Relaxed structures from a DFT study of HCl adsorbed on Mo(110) precovered with 8.0 Cl per nm²

They can include metastable forms and reference structures, such as a clean host or a free molecule. Learned potentials proposed many of the starting structures, and made any amorphous part.

A slab (Cl10HMo64), relaxed in rev-vdW-DF2 with the first 32 atoms held:
75
Lattice="10.9074 0 0 -3.6358 10.2836 0 0 0 25" pbc="T T F"
Mo 0 0 6
Mo 2.727 0 6
Mo 5.454 0 6
Mo 8.181 0 6
Mo -0.909 2.571 6
Mo 1.818 2.571 6
Mo 4.545 2.571 6
Mo 7.272 2.571 6
Mo -1.818 5.142 6
Mo 0.909 5.142 6
Mo 3.636 5.142 6
Mo 6.363 5.142 6
Mo -2.727 7.713 6
Mo 0 7.713 6
Mo 2.727 7.713 6
Mo 5.454 7.713 6
Mo 0.909 1.285 8.226
Mo 3.636 1.285 8.226
Mo 6.363 1.285 8.226
Mo 9.089 1.285 8.226
Mo 0 3.856 8.226
Mo 2.727 3.856 8.226
Mo 5.454 3.856 8.226
Mo 8.181 3.856 8.226
Mo -0.909 6.427 8.226
Mo 1.818 6.427 8.226
Mo 4.545 6.427 8.226
Mo 7.272 6.427 8.226
Mo -1.818 8.998 8.226
Mo 0.909 8.998 8.226
Mo 3.636 8.998 8.226
Mo 6.363 8.998 8.226
Mo 0 0 10.447
Mo 8.158 0.015 10.428
Mo 4.566 2.554 10.428
Mo 3.636 5.142 10.447
Mo 2.706 7.729 10.429
Mo -0.887 10.269 10.429
Mo 5.454 0 10.536
Mo 1.819 2.57 10.456
Mo 7.271 2.57 10.505
Mo 9.987 2.586 10.467
Mo -1.818 5.142 10.46
Mo 0.891 5.147 10.467
Mo 6.38 5.136 10.467
Mo -2.716 7.698 10.467
Mo 0.001 7.713 10.505
Mo 5.453 7.713 10.456
Mo 0.977 1.248 12.53
Mo 2.786 3.803 12.529
Mo 4.487 6.479 12.529
Mo 6.293 9.036 12.53
Mo 3.585 1.321 12.685
Mo 6.396 1.333 12.668
Mo 9.1 1.278 12.664
Mo -0.052 3.893 12.677
Mo 5.443 3.864 12.664
Mo 8.206 3.893 12.705
Mo -0.935 6.389 12.706
Mo 1.827 6.421 12.663
Mo 7.323 6.391 12.677
Mo -1.827 9.005 12.663
Mo 0.875 8.95 12.669
Mo 3.687 8.962 12.685
Cl -0.17 1.966 14.542
Cl 1.727 4.647 14.541
Cl 5.544 5.636 14.542
Cl 7.441 8.317 14.54
Cl 7.715 0.39 14.594
Cl 5.066 2.261 14.594
Cl 2.206 8.022 14.594
Cl -0.444 9.894 14.594
Cl 8.191 3.872 15.224
Cl -0.921 6.411 15.223
H 9.086 5.137 15.364
